Computed values

Crystal	Space group	System	Theory	Remark	Work function [eV]	experiment
La2Mn2CGe2	C2/m	(010) surface, 6.1 Å film	r2SCAN meta-GGA	doubtful	3.64	-
Ru3Sc3Ge2Si	P-62m	(10-10) surface, 17.9 Å film	vdW-DF2	-	4.29	-
AlPd2ScSr	I-4m2	(100) surface, 4.3 Å film	vdW-DF	-	2.27	-
Pd6La2P	R-3m	(0001) surface, 5.7 Å film	HSE06 hybrid DFT	-	4.36	-
rutile VO2	P42/mnm	(110) surface, 6.4 Å film	GGA-PBEsol	-	5.25	VO2 (P21/c): work function = 4.81 eV
CuPd2Hf	-	film, in (100) orientation,, about 8 Å thick ({110} on the underlying tetragonal axes), with Li for the outermost Cu	GGA-PBEsol	-	3.98	-
Pt2TiScCa	I-4m2	(100) surface, 6.6 Å film	GGA-PBEsol	-	3.68	-
ScHf2Zn9	-	(100) film, about 8 Å thick (on the ordered crystal's own axes), with Hg for the outermost Zn	GGA-PBEsol	-	4.35	-